Simulation summary

GLLB-SC run on silver gallium sulfide (AgGaS2) in P3m1, -3% [11-20] uniaxial strain finished: calculated E_gap = 1.52 eV [measured: unstrained AgGaS2 (I-42d): band gap = 2.7 eV]
DFT (PBEsol) run on hafnium zirconium oxide (Hf3ZrO8) in Cmmm (remark: doubtful) finished: directional harmonic mean hole mass ⟨1/m_h*⟩⁻¹ = 0.763 m0
r2SCAN+rVV10 run on Cu1 Ge1 Hf1 Si1 in P4/nmm finished: D(E) averaged from about 0.2 eV below to about 0.2 eV above E_F = 0.371 states/eV per atom
HSE06 hybrid DFT run on Cu3AsSeS3 in Amm2 (remark: doubtful) finished: calculated E_gap = 0.48 eV
MACE-MPA-0 (machine-learned potential) run on Pd7Ge4 in Imm2 (remark: without LO-TO splitting) finished: ω_max(Γ) = 226 cm⁻¹
DFT (PBEsol) run on Gd-Pt-Hg-Ga compound Gd4PtHg2Ga in Pmmm, -0.75% [010] uniaxial strain finished: softest optical mode frequency at q = 0 (negative if unstable) = 13.84 cm⁻¹
optB88-vdW run on Li-V-Pt-Cd compound LiVPtCd in F-43m finished: bulk modulus B_0 = 127 GPa
r2SCAN meta-GGA run on cadmium mercury zinc selenide (CdHgZn3Se5) in Imm2, (001) in-plane biaxial strain of +1% finished: unit cell dimension a = 4.164 angstrom, b lattice parameter = 4.165 angstrom, unit-cell parameter c = 29.24 angstrom, density ρ = 5.921 g/cm3, avg. NN distance r_NN = 2.510 angstrom, minimum first-shell distance around Cd = 2.643 angstrom